Simulation summary

Crystal	Symmetry	Method	Electron λ_inel (5 eV, G₀W₀) [nm]	G0W0 quasiparticle lifetime of holes 2 eV below the Fermi level [fs]	G0W0 hole inelastic mean free path at 2 eV [nm]
AlSiC2	No. 115	G0W0@r²SCAN	3.4	1.8	1.1
3R-NbS2	R3m	G0W0@r²SCAN	0.4	3.1	1.0
AgSe	No. 216	G0W0@r²SCAN	2.6	1.3	0.7
Cu5Zn4Al	No. 164	G0W0@r²SCAN	3.9	18.0	6.1
Ag3Zn5Al3	No. 156	G0W0@r²SCAN	4.2	12.8	13.6
Cu3Zn2Ga	No. 164	G0W0@r²SCAN	5.8	17.3	11.2